Crystal, System, Method, Remark, E_ads per charge pair put on the faces of the bare film by taking up H2O (negative if favourable) [eV]
"slab model of the orthorhombic Pca21 Hf0.5Zr0.5O2 (001) surface (free-standing, 6 cation layers)", "polar along c, Hf and Zr ordered in alternate layers, positive face carrying 1 extra OH⁻ and negative face 1 extra H⁺ per 26 Å²", one-shot HSE06 on r2SCAN+rVV10 orbitals and geometries, "not checked against measurements; rough, as the bare film leaves this phase", -0.324